PBEsol+D3(BJ) predicts that a nanosheet of SnSSe in P2_1/m (2 layers) has a conduction band minimum below the vacuum level of 5.20 eV.

GGA-PBE predicts that a nanosheet of MgSn2Ge3O6 (remark: doubtful) has a conduction band minimum below the vacuum level of 2.69 eV.

GGA-PBEsol predicts that the Ti2MoAl(110) surface in Fm-3m (8.9 Å film) has a surface formation energy of 2.25 J m⁻².

GGA-PBE predicts that Sr3Ca5 in I4/mmm (remark: doubtful: differences from other cells or methods may come from unequal k-meshes, smearings or other settings) has a modulus of rigidity (Hill average) of 6.28 GPa, a Young's modulus (Voigt–Reuss–Hill average) of 16.51 GPa, a ν (Hill average) of 0.315, a polycrystalline longitudinal elastic wave velocity vl of 3.360 km s⁻¹, a S-wave velocity of the polycrystalline material of 1.746 km s⁻¹ and a θD^el of 161.6 K.